Simulation summary

## Ti3HfNb2GeSi2 (space group Amm2)
HSE06 results
remark: doubtful: it includes the strain energy of another functional's geometry
formation energy: -0.77 eV per atom

## Li$_{2}$AgAsI$_{6}$ (space group R-3), at 2 gigapascals
B3PW91 results
theoretical band gap: 2.85 eV

## γ′-Ni3Al (space group Pm-3m)
BEEF-vdW results
formation energy: -0.43 eV per atom
experiment: formation enthalpy -153.1 kJ/mol (cubic, 298 K)

## PtNi$_{5}$ (space group P-62m)
EAM (force field) results
volume: 11.2 Å³ per atom

## Au$_{6}$InGe (space group I4/mmm)
LAK results
density of states within about 0.2 eV of the Fermi level: 0.296 states/eV per atom

## SrCuO$_{2}$ (space group P4/mmm), using the SrAgO$_{2}$ cell parameters
LAK results
density of states within about 0.2 eV of the Fermi level: 0.239 states/eV per atom
mean Fermi velocity: 5.538 10⁵ m/s

## C$_{6}$H$_{14}$Fe$_{2}$N$_{4}$O$_{4}$Se$_{2}$ (space group P-1)
r2SCAN+D3(BJ) results
volume: 10.9 Å³ per atom

## Ga$_{6}$AlPSb$_{6}$ (space group Imm2)
optPBE-vdW results
remark: doubtful: it includes the strain energy of another functional's geometry
formation energy: -0.19 eV per atom

## ScRhInAl$_{4}$ (space group P4/mmm)
PET-OMat-S (machine-learned potential) results
bulk modulus: 95 GPa

## AlSbO$_{4}$ (aluminium antimonate) (space group Cmcm)
HSE06+BSE results
binding energy of the lowest direct exciton: 0.559 eV
refractive index at 589 nm with excitons: 2.042

## Sn2VSe4Te2 (space group P3m1)
rev-vdW-DF2 results
density of states within about 0.2 eV of the Fermi level: 0.480 states/eV per atom

## SrSn$_{3}$Ti$_{4}$O$_{12}$ (space group Amm2)
PET-OMat-S (machine-learned potential) results
volume: 14.1 Å³ per atom

## Nb$_{8}$Re (space group I4/mmm), at 8 gigapascals
r2SCAN results
lattice constant a: 9.731 Å
lattice constant c: 3.209 Å
density: 10.16 g/cm³
mean distance to the nearest neighbour: 2.771 Å
shortest distance from Nb to its first shell of neighbours: 2.753 Å
longest distance from Nb to its first shell of neighbours: 3.283 Å

## Ba$_{2}$Ru$_{4}$As$_{3}$P (space group Amm2)
SevenNet-l3i5 (machine-learned potential) results
volume: 21.6 Å³ per atom

## KCdCl$_{2}$Br (space group P4/mmm)
PBEsol results
bulk modulus: 33 GPa

## ScBiTe (space group P4/nmm)
r2SCAN results
density: 7.705 g/cm³
mean distance to the nearest neighbour: 3.012 Å
lattice constant a: 4.295 Å
lattice constant c: 8.916 Å
mean distance from the Bi site to its 8 nearest neighbours: 3.186 Å